{"formula": "CsFeF6", "sg": "No. 166", "case": "cell parameters taken from FrFeF6", "xc": "r2SCAN meta-GGA", "highest spin moment of any atom [Bohr magnetons]": 2.414}
{"formula": "Ag2MnSnS4", "sg": "I-42m", "xc": "PBEsol+SOC", "highest spin moment of any atom [Bohr magnetons]": 4.165, "maximum magnitude of the site-projected orbital moment [Bohr magnetons]": 0.003}